DFT results

diamond cubic silicon, S_Si-B_Si, charge 0, C3v symmetry, atom: the defect's S, with 3 Si as neighbours by r²SCAN → largest eigenvalue of the on-site force-constant matrix (all other atoms held fixed) 8.70 eV/Å², self-force constant along the middle principal axis with the rest of the lattice frozen 8.40 eV/Å², minimum principal value of the onsite force-constant tensor Φ_ii (all other atoms clamped) 4.43 eV/Å²
alpha-aluminum oxide (No. 167), F_O-C_Al, charge 0, C1 symmetry, atom: the defect's F, with 3 Al as neighbours by r²SCAN → largest eigenvalue of the on-site force-constant matrix (all other atoms held fixed) 15.9 eV/Å², self-force constant along the middle principal axis with the rest of the lattice frozen 9.54 eV/Å², minimum principal value of the onsite force-constant tensor Φ_ii (all other atoms clamped) 6.32 eV/Å²
4H-silicon carbide, N_i-P_C, 4H polytype, charge 0, C1 symmetry, atom: the defect's N, with 1 C and 3 Si as neighbours by r²SCAN → largest eigenvalue of the on-site force-constant matrix (all other atoms held fixed) 62.9 eV/Å², self-force constant along the middle principal axis with the rest of the lattice frozen 23.0 eV/Å², minimum principal value of the onsite force-constant tensor Φ_ii (all other atoms clamped) 4.74 eV/Å²
monoclinic HfO2 (P21/c), interstitial O, charge +2, C1 symmetry, atom: the defect's O, with 2 O and 2 Hf as neighbours by r²SCAN → largest eigenvalue of the on-site force-constant matrix (all other atoms held fixed) 23.1 eV/Å², self-force constant along the middle principal axis with the rest of the lattice frozen 13.9 eV/Å², minimum principal value of the onsite force-constant tensor Φ_ii (all other atoms clamped) 7.17 eV/Å²
beta-Si3N4 (P63/m), Hf on Si's site next to P on Si's site, charge +1, C1 but nearly Cs symmetry, atom: the defect's P, with 4 N as neighbours by r²SCAN → largest eigenvalue of the on-site force-constant matrix (all other atoms held fixed) 50.7 eV/Å², self-force constant along the middle principal axis with the rest of the lattice frozen 46.3 eV/Å², minimum principal value of the onsite force-constant tensor Φ_ii (all other atoms clamped) 45.0 eV/Å²
alpha-quartz silicon dioxide, Be_Si defect, charge -2, C2 symmetry, atom: the defect's Be, with 4 O as neighbours by r²SCAN → largest eigenvalue of the on-site force-constant matrix (all other atoms held fixed) 16.0 eV/Å², self-force constant along the middle principal axis with the rest of the lattice frozen 14.2 eV/Å², minimum principal value of the onsite force-constant tensor Φ_ii (all other atoms clamped) 13.9 eV/Å²